r2SCAN+rVV10 gives YSe(100) on top of AlAs(100) a shortest distance across of 2.76 Å and an interface dipole of -1.50 eV. r2SCAN+rVV10 gives Cu(111) on top of SnSb2Te4(0001) a shortest distance across of 2.68 Å and an interface dipole of 0.653 eV. r2SCAN+rVV10 predicts that Fm-3m Fe3Al(111) on P-3m1 Ge2As2Te5(0001) has a shortest distance across of 2.51 Å and an interface dipole of -0.531 eV. r2SCAN+rVV10 predicts that Tm2O2S(0001) on top of Si(100), lattice match 2 has a shortest distance across of 1.80 Å and an interface dipole of -2.06 eV. r2SCAN+rVV10 predicts that P42/mnm IrO2(110) on Fm-3m LiBr(100) has a shortest distance across of 1.83 Å and an interface dipole of 1.06 eV. r2SCAN+rVV10 gives MgSe(100) on top of Ge(100) a shortest distance across of 2.74 Å and an interface dipole of -1.09 eV. r2SCAN+rVV10 predicts that Fm-3m Al(100) on I4/mcm TlInTe2(100), fit 3 has a shortest distance across of 2.79 Å and an interface dipole of -0.375 eV. r2SCAN+rVV10 gives Mo(110) on top of MoO3(100) a shortest distance across of 1.96 Å and an interface dipole of -1.84 eV. r2SCAN+rVV10 gives Au(111) on top of La2SiO5(100) a shortest distance across of 2.40 Å and an interface dipole of 1.83 eV. r2SCAN+rVV10 gives Ag(111) on top of Cu2CdSnTe4(101), lattice match 3 a shortest distance across of 2.76 Å and an interface dipole of -0.307 eV. r2SCAN+rVV10 gives MnIr(110) on top of cubic CsPbBr3(100) a shortest distance across of 2.58 Å and an interface dipole of 0.536 eV. r2SCAN+rVV10 gives TmTl(111) on top of Cu2CdGeTe4(001) a shortest distance across of 2.61 Å and an interface dipole of -1.77 eV.